Computed values

| crystal | symmetry | case | functional | result |
|---|---|---|---|---|
| BaGeRhSi₂ | I4mm | - | AM05 | density of states within about 0.2 eV of the Fermi energy 0.389 states/eV per atom |
| Au₂B₂Ba | I4/mmm | on the lattice of BaRh2B2 | MS2 | density of states within about 0.2 eV of the Fermi energy 0.356 states/eV per atom |
| Pt₃Ru | Pmmm | - | DFT (LDA) | density of states within about 0.2 eV of the Fermi energy 1.342 states/eV per atom; average v_F 3.339 10⁵ m/s |
| HfNb₂Pt | P4₂/mmc | on the lattice of TiNb2Pt | MS1 | density of states within about 0.2 eV of the Fermi energy 0.621 states/eV per atom |
| InPd₇ | I4/mmm | - | LDA (VWN) | density of states within about 0.2 eV of the Fermi energy 1.303 states/eV per atom |
| NiO₆RuSr | P312 | - | SCAN+rVV10 | density of states within about 0.2 eV of the Fermi energy 0.415 states/eV per atom; spin polarization ratio near the Fermi energy 100 %; largest single-site spin moment (m_max) 1.345 μ_B |
| NbRu₂ | I4/mmm | - | DFT-HSE06 | density of states within about 0.2 eV of the Fermi energy 0.513 states/eV per atom; average v_F 5.757 10⁵ m/s |
| Bi₂HgInSb₂ | Pm | - | DFT (LDA) | density of states within about 0.2 eV of the Fermi energy 0.502 states/eV per atom |
| CNbSiZr | P6̄m2 | on the lattice of ZrNbAlC | DFT-PBEsol | density of states within about 0.2 eV of the Fermi energy 0.500 states/eV per atom |
| Ga₄N₃P | R3m | - | EV93 | density of states within about 0.2 eV of the Fermi energy 0.050 states/eV per atom |
| Zr2PdGe | P4/mmm | - | DFT-HSE06 | density of states within about 0.2 eV of the Fermi energy 0.733 states/eV per atom; average v_F 4.250 10⁵ m/s |
| AsC₂SeV₄ | P6̄m2 | on the lattice of Ti4C2AsSe | BEEF-vdW | density of states within about 0.2 eV of the Fermi energy 0.891 states/eV per atom |
| CaCo₂Zr | P4/mmm | - | DFT-r2SCAN | density of states within about 0.2 eV of the Fermi energy 0.619 states/eV per atom; average v_F 3.929 10⁵ m/s; spin polarization ratio near the Fermi energy -16.27 %; largest single-site spin moment (m_max) 1.197 μ_B |
| Se₂TaTe₂Zr | P3m1 | - | LAK | density of states within about 0.2 eV of the Fermi energy 0.484 states/eV per atom |
| MgNiP | P4/nmm | - | optB86b-vdW | density of states within about 0.2 eV of the Fermi energy 0.531 states/eV per atom |
| FeSi | P6₃/mmc | - | SCAN | density of states within about 0.2 eV of the Fermi energy 0.702 states/eV per atom; average v_F 3.869 10⁵ m/s; spin polarization ratio near the Fermi energy -50.08 %; largest single-site spin moment (m_max) 2.253 μ_B |
| SrMgAg5 | I-4m2 | -1.5% uniaxial strain along [001] | DFT-PBEsol | density of states within about 0.2 eV of the Fermi energy 0.389 states/eV per atom; E(ε) − E(0) 1.471 meV per atom; σ (uniaxial, tension positive) -1.644 GPa |
| Ge₃SiTa₂ | P3m1 | - | DFT-r2SCAN | density of states within about 0.2 eV of the Fermi energy 0.689 states/eV per atom |
| CaCoCu₂O₄ | P4/mmm | - | optB86b-vdW | density of states within about 0.2 eV of the Fermi energy 0.704 states/eV per atom; spin polarization ratio near the Fermi energy -81.55 %; largest single-site spin moment (m_max) 1.241 μ_B |
| CaAg5Ga | I-4m2 | - | LDA (VWN) | density of states within about 0.2 eV of the Fermi energy 0.358 states/eV per atom |
| MoP₂V | P3̄m1 | - | optB88-vdW | density of states within about 0.2 eV of the Fermi energy 0.490 states/eV per atom; average v_F 3.575 10⁵ m/s |
| rhombohedral CuLaO₃ | - | +2.4% uniaxial strain along [0001] | mBEEF | density of states within about 0.2 eV of the Fermi energy 0.262 states/eV per atom; E(ε) − E(0) 2.784 meV per atom; σ (uniaxial, tension positive) 4.344 GPa |
| AlNi₂V | Fm3̄m | - | DFT-r2SCAN | density of states within about 0.2 eV of the Fermi energy 0.830 states/eV per atom; average v_F 2.567 10⁵ m/s |
| C₅Si₂Ta₂Ti | P3m1 | - | rMS-RPBEl | density of states within about 0.2 eV of the Fermi energy 0.308 states/eV per atom |
| CdF₆NaRb | P312 | +4.5% shear strain between [11-20] and [0001] | SCAN+rVV10 | density of states within about 0.2 eV of the Fermi energy 1.207 states/eV per atom; E(ε) − E(0) 1.490 meV per atom; shear stress τ 0.558 GPa |
| CdIr₂Sn₂ | P3̄m1 | - | SCAN | density of states within about 0.2 eV of the Fermi energy 0.354 states/eV per atom |
| AgAl₄Pt₂Rh | P4mm | - | WC | density of states within about 0.2 eV of the Fermi energy 0.349 states/eV per atom |
| C₃TaV₂W₃ | P3m1 | on the lattice of TaNb2W3C3 | DFT-r2SCAN | density of states within about 0.2 eV of the Fermi energy 0.431 states/eV per atom |
| As₄Hg₂SiSn | I4̄2m | - | r2SCAN+SOC | density of states within about 0.2 eV of the Fermi energy 0.068 states/eV per atom |
| Cd₂MgSn | P4/mmm | - | BEEF-vdW | density of states within about 0.2 eV of the Fermi energy 0.434 states/eV per atom |
| MgNScY₂ | P4/mmm | - | sX-LDA | density of states within about 0.2 eV of the Fermi energy 0.527 states/eV per atom |
| Ag₃Ni₂Ti₃ | P6̄2m | - | DFT-HSE06 | density of states within about 0.2 eV of the Fermi energy 0.486 states/eV per atom |